First-principles data

K2Pb2AsSb [P3m1, no. 156] was studied in GGA-PBEsol, where its average volume per atom equals 34.9 A^3/atom.
A sheet of Ga6Te2Se3S [Cm] (2 layers) was studied in r²SCAN+D3(BJ), where its mean nearest-neighbour (NN) spacing equals 2.449 angstrom, its thickness t measured between outermost atomic centres equals 12.74 angstrom and its average layer spacing d_avg equals 7.326 angstrom.